r2SCAN+rVV10 run on free-standing Hf0.5Zr0.5O2 slab (parent phase: antipolar orthorhombic Pbca, orientation: (001), cation layers: 6), indexed on a 10.0 × 5.2 × 5.1 Å cell, Hf and Zr in alternate planes, with 5 H2O taken up on each face per 53 Å² cell (remark: not checked against measurements) finished: ECoN in cation layer 1 from the surface (mean of both sides) = 6.9, ECoN in cation layer 2 from the surface (mean of both sides) = 6.8, ECoN in cation layer 3 from the surface (mean of both sides) = 6.9
r2SCAN+rVV10 run on free-standing slab model of the (110) surface of polar orthorhombic Pmn2_1 HfO2 containing 5 cation layers, indexed on a 3.4 × 5.1 × 3.8 Å cell, at -3% biaxial strain, bare (remark: not checked against measurements) finished: ECoN in cation layer 1 from the surface (mean of both sides) = 5.7, ECoN in cation layer 2 from the surface (mean of both sides) = 6.6, ECoN in cation layer 3 from the surface (mean of both sides) = 6.5
r2SCAN+rVV10 run on free-standing α-Al2O3 in the corundum structure (R-3c, (01-12) slab, thickness = 3 cation layers), indexed on a 4.8 × 4.8 × 13.0 Å cell, bare (remark: not checked against measurements) finished: effective coordination number in cation layer 1, counted from the surface with the higher vacuum level = 3.8, effective coordination number in cation layer 2, counted from the surface with the higher vacuum level = 5.5, effective coordination number in cation layer 3, counted from the surface with the higher vacuum level = 4.7
r2SCAN+rVV10 run on freestanding (-111)-oriented monoclinic ZrO2 (P21/c) thin film with a thickness of 2 cation layers, in-plane lattice relaxed, with areas as cut, bare (remark: not checked against measurements) finished: ECoN in cation layer 1 from the surface (mean of both sides) = 6.0
r2SCAN+rVV10 run on freestanding (100)-oriented brookite (Pbca) TiO2 film 6 cation layers thick, indexed on a 9.2 × 5.4 × 5.1 Å cell, in-plane lattice relaxed, with areas as cut, bare (remark: not checked against measurements) finished: ECoN in cation layer 1 from the surface (mean of both sides) = 4.3, ECoN in cation layer 2 from the surface (mean of both sides) = 5.9, ECoN in cation layer 3 from the surface (mean of both sides) = 5.8
r2SCAN+rVV10 run on a free-standing (101) film of 6 cation layers cut from rutile (P42/mnm) SnO2, with 1 × (O replaced by 2 Cl) on each face per 27 Å² cell (remark: not checked against measurements) finished: ECoN in cation layer 1 from the surface (mean of both sides) = 5.2, ECoN in cation layer 2 from the surface (mean of both sides) = 6.0, ECoN in cation layer 3 from the surface (mean of both sides) = 6.0
r2SCAN+rVV10 run on (0001) slab in vacuum with 3 cation layers cleaved from bulk wurtzite GaN (space group P6_3mc), 2×2 cell, with 3 × (F⁻ added on the positive face and H⁺ added on the negative face) per 35 Å² cell (remark: not checked against measurements) finished: cation layer 1 effective coordination number (layers numbered from the +P face) = 4.2, cation layer 2 effective coordination number (layers numbered from the +P face) = 4.0, cation layer 3 effective coordination number (layers numbered from the +P face) = 4.0
r2SCAN+rVV10 run on unsupported MgO(100) film (NaCl structure, Fm-3m, 8 cation layers), 2×2 cell, with 1 × (3 O replaced by 2 N) on each face per 35 Å² cell (remark: not checked against measurements) finished: ECoN in cation layer 1 from the surface (mean of both sides) = 3.8, ECoN in cation layer 2 from the surface (mean of both sides) = 5.7, ECoN in cation layer 3 from the surface (mean of both sides) = 6.0, ECoN in cation layer 4 from the surface (mean of both sides) = 6.0